## Mn(EtCp)2 adsorbed on α-cristobalite SiO2(101) with 4.9 single silanols per nm², molecular adsorption, coverage 0.61 nm⁻²
HSE06-D3//r2SCAN+rVV10 results
remark: the same calculation in r2SCAN+rVV10 missed its lab check
adsorption energy (negative if bound): -1.15 eV